Formula & Space group & System & Theory & Result \\
\hline
(100)-oriented ZrPd₂Zn₂ surface & P4/mbm & film 11.0 angstroms in thickness & rev-vdW-DF2 & vacuum work function 4.71 eV \\
MgAg₂SiTe₃S & Cm & - & PBEsol & calculated E_gap 0.64 eV \\